ordered InAs0.75P0.25 (P-43m) was studied in LAK, where its enthalpy of formation equals -0.5 eV atom⁻¹.

GaAlB2N4 (Cm) was studied in PET-OMat-S+D3(BJ) (machine-learned potential), where its enthalpy of formation equals -0.9 eV atom⁻¹.

Within PET-OMat-S (machine-learned potential), Ga5AlAsSb5 (Cm) is found to have an enthalpy of formation of -0.2 eV atom⁻¹.

Within r2SCAN+D3(BJ), ordered Hf0.8Zr0.2Se2 (C2/m) is found to have an enthalpy of formation of -1.6 eV atom⁻¹.

cubic perovskite CsSnCl3 was studied in r²SCAN, where its enthalpy of formation equals -1.6 eV atom⁻¹.

Within PBE, Ba4F4I3Cl (I4mm) (remark: doubtful: it includes the strain energy of another functional's geometry) is found to have an enthalpy of formation of -3.0 eV atom⁻¹.

Within PBEsol, Ni6InSnBiSb (Pmm2) is found to have an enthalpy of formation of -0.1 eV atom⁻¹.

SnGeSi2O8 (Imm2) was studied in PBE, where its enthalpy of formation equals -2.0 eV atom⁻¹.